DFT results

crystal; symmetry; system; functional; remark; ΔHf [eV per atom]; expt.
Mo4TaSc; F-43m, #216; -; PBE; -; -0.03; -
FeRuBi2O6; R3, #146; -; r2SCAN; -; -1.28; -
MoSSe; P-6m2, #187; -; r2SCAN; doubtful: it includes the strain energy of another functional's geometry; -0.85; -
cubic ZrBaO3; -; started as R3m; SevenNet-0 (machine-learned potential); -; -3.27; formation enthalpy -1779.5 kJ/mol, or -3.6886 eV/atom (298 K)